DFT results

At the r2SCAN+U level, the orthorhombic MgNiMnF6 (001) surface [Pmn2_1] shows a surface formation energy of 0.75 J m-2.
At the r2SCAN+rVV10 level, monoclinic ZnGaSnAs3 [P2_1] shows a lattice thermal conductivity along the most conductive direction at 300 K (BTE, r2SCAN) of 17.00 W/(m·K).
At the harmonic phonons (r2SCAN, with PBEsol+U's Born charges) level, Li5Ni4GaTi2O12 [C2] shows a highest zone-centre mode frequency from r²SCAN, neglecting LO–TO splitting of 680 cm-1, a lowest zone-center optical phonon frequency from r2SCAN (imaginary modes shown as negative) of 123 cm-1, a r2SCAN-calculated energy of zero-point motion of 67.7 meV per atom, a maximum phonon frequency (r2SCAN) of 700 cm-1, a lowest wavenumber of the cell-doubling phonons calculated with r2SCAN (negative if imaginary) of 66 cm-1 and a volumetric heat capacity at 298 K in the harmonic approximation (r2SCAN) of 3.64 MJ/(m³·K).
According to r2SCAN meta-GGA, the orthorhombic vanadium hemicarbide (001) surface [Pnma] has a work function φ of 3.82 eV.
At the r2SCAN+rVV10 level, the monoclinic BiSb3O6 (011) surface [P2_1] shows a surface formation energy of 0.32 J m-2.
According to r2SCAN+D4, rhombohedral CuSbTe3 [R3m] has an average volume per atom of 26.4 Å^3/atom.
According to r2SCAN meta-GGA, monoclinic Al10Si2O19 [Pm] has a modulus of rigidity of 69 GPa and an E of 176 GPa.
At the r2SCAN meta-GGA level, Cs2TiSnW2O8(AsO4)2 [P1] shows an ε_elec from r2SCAN of 3.00.